Task: estimate the r2SCAN+rVV10 result for C8H4Br6 (C2/c).
Answer: mean atoms-in-molecules (AIM) basin volume for C 9.7 Å3, mean atoms-in-molecules (AIM) basin volume for H 5.9 Å3 and mean atoms-in-molecules (AIM) basin volume for Br 33.8 Å3

Task: estimate the r²SCAN result for MnFe2Co3 (P4/mmm).
Answer: unscreened plasma frequency 4.73 eV, r.m.s. Fermi speed 8.26 ×10⁵ m/s, resistivity–mean free path product (ρλ) 19.2 ×10⁻¹⁶ Ω m², minimum plasma frequency 4.57 eV, Drude plasma energy (maximum over directions) 5.04 eV and resistivity × MFP along the best axis 17.8 ×10⁻¹⁶ Ω m²